Calculated properties

* low-density amorphous InGaZnO4 (4.75 g/cm³), O atom (bonded to 1 In, 1 Ga and 2 Zn; 2.98 Å from the defect) at an O vacancy with one H 3.0 Å away (charge -1; as H on metal; the missing O was bonded to 2 In and 1 Zn; the metals nearest to the vacant site are In at 1.4 Å, In at 2.4 Å, Zn at 2.6 Å, Ga at 3.1 Å and In at 3.7 Å): DFT (r2SCAN) (remark: such values missed their lab check; a learned potential made the glass; metals trap two of the electrons, and in HSE06 such forms are almost never as stable as charge +1) C_Q(¹⁷O) 2.26 MHz, ηQ 0.72
* Ga2O3 in the amorphous state, O atom (bonded to 3 Ga; 3.64 Å from the defect) at interstitial H (charge -1; as a hydroxyl; nearest metals Ga at 2.3 Å, Ga at 2.5 Å, Ga at 2.7 Å, Ga at 2.8 Å and Ga at 3.0 Å): LAK on r2SCAN geometries (remark: such values missed their lab check; a learned potential made the glass; metals trap two of the electrons; includes a lasting rearrangement of the glass) C_Q(¹⁷O) 5.72 MHz
* a-InZnO (In:Zn = 1:5), O atom (bonded to 1 In and 3 Zn; 3.02 Å from the defect) at an O vacancy holding one H (charge +1; as H on metal; the missing O was bonded to 1 In and 3 Zn; nearest metals Zn at 2.0 Å, Zn at 2.2 Å, In at 2.6 Å, Zn at 2.7 Å and Zn at 3.2 Å): DFT (r2SCAN) (remark: such values missed their lab check; a learned potential made the glass) C_Q(¹⁷O) -1.32 MHz, ηQ 0.71
* a-InGaZnO (In:Ga:Zn = 10:1:1), O atom (bonded to 3 In and 1 Zn; 3.63 Å from the defect) at an O vacancy holding two H (charge +2; as one H on metal and a hydroxyl; the missing O was bonded to 2 In and 1 Ga; nearest metals Ga at 1.8 Å, In at 2.0 Å, In at 2.3 Å, In at 3.2 Å and In at 3.5 Å): DFT (r2SCAN) (remark: such values missed their lab check; a learned potential made the glass) C_Q(¹⁷O) -4.18 MHz, ηQ 0.41